First-principles data

- tetragonal CuGaSe<sub>2</sub>(110) on top of β-Ba<sub>2</sub>TiO<sub>4</sub>(10-1): r2SCAN+rVV10 work of separation W<sub>sep</sub> 0.98 J/m^2, shortest nearest-neighbor distance across the interface 1.84 Å, interface dipole 2.56 eV
- hexagonal Hf(10-11) on top of zinc-blende ZnTe(110): r2SCAN+rVV10 shortest nearest-neighbor distance across the interface 2.71 Å, interface dipole 0.05 eV
- cubic Laves phase YNi<sub>2</sub>(100) on top of tetragonal Na<sub>2</sub>HgO<sub>2</sub>(001): r2SCAN+rVV10 (remark: this method failed a lab check: work of separation) work of separation W<sub>sep</sub> 2.87 J/m^2
- Fm-3m Al(110) on F-43m InP(110): r2SCAN+rVV10 shortest nearest-neighbor distance across the interface 2.35 Å, interface dipole -0.44 eV
- orthorhombic SnS(100) on top of cubic GaP(110): r2SCAN+rVV10 work of separation W<sub>sep</sub> 0.42 J/m^2, shortest nearest-neighbor distance across the interface 2.31 Å, interface dipole -0.82 eV
- amorphous HfSiO<sub>4</sub>–crystalline RuTi interface, with 4.5 O/nm² at the interface: r2SCAN (remark: a learned potential made the glass) metal work function after separation from the dielectric 4.225 eV, work of separation W<sub>sep</sub> without relaxation 2.416 J/m^2
- AlB2-type YSi<sub>2</sub>(11-20) on top of β-BaO<sub>2</sub>H<sub>2</sub>(001): r2SCAN+rVV10 shortest nearest-neighbor distance across the interface 2.30 Å, interface dipole 1.85 eV
- ScIr/CdS(0001) Schottky contact: r2SCAN interface energy E<sub>int</sub> -0.15 J/m^2
- amorphous ZrO<sub>2</sub>–Hf<sub>3</sub>Os interface: r2SCAN with HSE06 band edges (remark: a learned potential made the glass; doubtful) Φ<sub>Bp</sub> 4.199 eV
- Sn(100)–YTaO<sub>4</sub>(−111) interface: r2SCAN+rVV10 equilibrium interface separation d<sub>eq</sub> 2.54 Å
- cubic MgAg(110) on top of cubic CdTe(110): r2SCAN+rVV10 (remark: this method failed a lab check: work of separation) work of separation W<sub>sep</sub> 0.96 J/m^2
- ZrNBr/WS<sub>2</sub> heterobilayer: r2SCAN+rVV10 interface binding energy 15.64 meV/Å², interface spacing 3.46 Å, interface dipole -0.066 eV
- substitutional N impurity (As or P site) at the In<sub>0.5</sub>Al<sub>0.5</sub>As/InP(001) interface, 1.43×10¹⁴/cm²: HSE06 substitutional impurity energy on the phosphorus site in the bulk region of InP, referenced to the principal interface site 0.32 eV, impurity energy on the As sublattice in the first atomic plane of In<sub>0.5</sub>Al<sub>0.5</sub>As, referenced to the principal interfacial site 0.00 eV, substitutional impurity energy on the arsenic site in the bulk region of In<sub>0.5</sub>Al<sub>0.5</sub>As, referenced to the principal interface site -0.24 eV
- MAX-phase V<sub>2</sub>GaC(0001) on top of orthorhombic LaYO<sub>3</sub>(110): r2SCAN+rVV10 shortest nearest-neighbor distance across the interface 2.00 Å, interface dipole 3.87 eV
- Pm-3m HfIr3(100) on I4/mcm Ni2B(101): r2SCAN+rVV10 work of separation W<sub>sep</sub> 5.10 J/m^2, shortest nearest-neighbor distance across the interface 2.04 Å, ΔΦ (film relative to the substrate) -0.15 eV
- Pnma ZrPtGe(001) on R-3m TlErS2(0001): r2SCAN+rVV10 shortest nearest-neighbor distance across the interface 2.67 Å, interface dipole 1.79 eV